amorphous InGaZnO4 with 6.9 OH per nm², band of the C-C stretch of CH3 bonded to C (mixed with the rock of CH3 bonded to C; the 2nd highest in wavenumber of 3 such; one mode per cell) at the reacting site before the step O-H* + O-SiH2(NHtBu)* → (O)2SiH2* + tBuNH2 (earlier: SiH2(NHtBu)2 binds at O-H and loses NHtBu as tBuNH2), 1.2 nm² cell by GGA-PBEsol (remark: not checked against measurements; one small patch, and a learned potential made the glass; rough, from few k-points) -> in-plane IR intensity per cell (x + y) 55 km/mol
Si(111), with one CH3 on each top Si atom, band of the Si-C stretch of CH3 bonded to Si (9 modes per cell), 1.2 nm² cell by r2SCAN+rVV10 (remark: not checked against measurements) -> IR band intensity per simulation cell (electric field along the surface normal) 26 km/mol
p(2×2) asymmetric-dimer phase of bare Ge(100), band of the scissor of CH2 bonded to C and N (mixed with the antisymmetric deformation of CH3 bonded to N; antisymmetric deformation of CH3 bonded to C; 4 modes per cell) at the reacting site after the step Hf(NEtMe)4 → Hf(NEtMe)3* + NEtMe*, supercell cross-section 1.3 nm² by r2SCAN+rVV10 (remark: not checked against measurements; the product may have lower forms) -> IR band intensity per simulation cell (electric field along the surface normal) 3.2 km/mol
(101)-oriented alpha-cristobalite SiO2 with 4.9 Q3 Si-OH surface sites per nm², band of the symmetric C-H stretch of CH2 bonded to C and O (the higher in wavenumber of 2 such; one mode per cell) at the reacting site after the step O-HfCl3* + glycol → O-HfCl2(OCH2CH2OH)* + HCl (earlier: HfCl4 binds at O-H and loses Cl as HCl), supercell cross-section 1.6 nm² by GGA-PBEsol (remark: not checked against measurements; another conformer than in r2SCAN+rVV10; the product may have lower forms) -> IR band intensity per simulation cell (electric field along the surface normal) 5.9 km/mol
aminated monoclinic HfO2(001), with 3.8 bridging NH2 and 3.8 bridging OH per nm², band of the O-H stretch of hydrogen-bonded OH bonded to two Hf (3 modes per cell) at the reacting site before the step N-H* + HfCl4 → N-HfCl3* + HCl, 1.1 nm² cell by rev-vdW-DF2 (remark: not checked against measurements) -> IR band intensity per simulation cell (electric field along the surface normal) 3.7 km/mol
β-Si3N4(0001) with 6.0 NH2 and 6.0 NH per nm², band of the C-C stretch of CH3 bonded to C (mixed with the rock of CH3 bonded to C; skeletal bend at C bonded to three C and N; the highest in wavenumber of 3 such; 4 modes per cell) at the reacting site after the step N-H* + Mo(NtBu)2(NMe2)2 → N-Mo(NtBu)2(NMe2)* + HNMe2, 1.5 nm² cell by rev-vdW-DF2 (remark: not checked against measurements; the product may have lower forms) -> IR band intensity per simulation cell (electric field along the surface normal) 8.7 km/mol
hydroxylated (0001) surface of α-Al2O3 at a bridging OH coverage of 15.3 nm⁻², band of the antisymmetric Si-C stretch of CH3 bonded to Si (mixed with the Al-O stretch of OH bonded to two Al; rock of CH3 bonded to Si; 2 modes per cell) at the reacting site before the step O-SiMe3* + ZnEt2 → O-ZnEt* + SiMe3Et (earlier: SiMe3(NMe2) binds at O-H and loses NMe2 as HNMe2), supercell cross-section 1.4 nm² by rev-vdW-DF2 (remark: not checked against measurements) -> IR band intensity per simulation cell (electric field along the surface normal) 3.9 km/mol
uncovered (110) face of molybdenum, band of the Ti-Cl stretch of Cl bonded to Mo and Ti (one mode per cell) at the reacting site before the step TiCl3* → TiCl2* + Cl* (earlier: TiCl4 dissociates at its bond to Cl), supercell cross-section 1.1 nm² by rev-vdW-DF2 (remark: not checked against measurements) -> IR band intensity per simulation cell (electric field along the surface normal) 2.5 km/mol
Ru(0001) + 1/4 ML O (hcp hollows, 2×2), band of the symmetric C-H stretch of CH3 bonded to Ru (one mode per cell) at the reacting site after the step Pt(MeCp)Me3 → Pt(MeCp)Me2* + Me*, supercell cross-section 1.0 nm² by GGA-PBEsol (remark: not checked against measurements; the product may have lower forms) -> IR band intensity per simulation cell (electric field along the surface normal) 3.5 km/mol